Simulation summary

Task: estimate the DFT (PBEsol) result for TiGe [P63/mmc] (remark: doubtful).
Answer: mean Fermi velocity 3.194 10⁵ m/s